Calculated properties

substitutional N at the O site in a-InGaZnO with In:Ga:Zn = 1:1:4, at an O site originally bonded to Zn at 1.87 Å, Zn at 1.92 Å, Zn at 1.93 Å, In at 2.24 Å by r2SCAN meta-GGA (remark: a learned potential made the glass; not checked against measurements, and a related check on crystals missed; one site in one model; in a larger cell the conduction band may take its electrons) => (+1/-1) transition level above the valence band 0.70 eV
InGaZnO4 (P2/m), Co on Ga's site, with its cations ordered, in its lowest form at each charge by r2SCAN meta-GGA (remark: not checked against measurements) => (0/-1) acceptor level above the valence band 1.55 eV, pressure coefficient of the energy separation from the VBM up to the (0/-1) level 6 meV/GPa, d[EC − ε(0/-1)]/dP 13 meV/GPa
beta-Si3N4, Rh replacing Si, net spin 3 μB at charge -2 and 2 μB at charge -3, in a metastable form at charge -3 by HSE06 hybrid DFT (remark: one charge is never the lowest (negative U)) => (-2/-3) triple acceptor level above the valence band 4.89 eV, (-2/-3) triple acceptor level below the conduction band 0.88 eV
K_i in a-C:H with 36 at.% H, mean over cells' lowest sites by DD-PBE0 on r2SCAN geometries (remark: not checked against measurements; the glass is a bond-switching model; charge or spin leaves the guest in some cells) => (+1/0) donor level above the valence band 2.66 eV
zinc-blende GaP, Na replacing Ga by HSE06 hybrid DFT => (-1/-2) double acceptor level above the valence band 0.83 eV, (-1/-2) double acceptor level below the conduction band 1.43 eV
hexagonal GaN, Mn replacing Ga, in its lowest form at each charge by HSE06 hybrid DFT (remark: not checked against measurements) => (+1/0) donor level above the valence band 0.89 eV, pressure coefficient of the energy separation from the VBM up to the (+1/0) level 10 meV/GPa, d[EC − ε(+1/0)]/dP 28 meV/GPa
ordered Hf0.5Zr0.5O2 (#65), Br replacing O, on the 4g site with 1 Hf + 2 Zr neighbours at a mean 2.10 Å by DD-RSH-CAM (remark: a lower state may be missing; a charge may not be stable; this method missed its lab check) => (+1/0) donor level above the valence band 5.78 eV, (+1/0) donor level below the conduction band 0.67 eV, (0/-1) acceptor level above the valence band 5.84 eV, (0/-1) acceptor level below the conduction band 0.61 eV
C (#227), substitutional Co atom, in its lowest form at each charge by HSE06 hybrid DFT => (+1/0) donor level above the valence band 1.88 eV, pressure coefficient of the energy separation from the VBM up to the (+1/0) level 3 meV/GPa, d[EC − ε(+1/0)]/dP 2 meV/GPa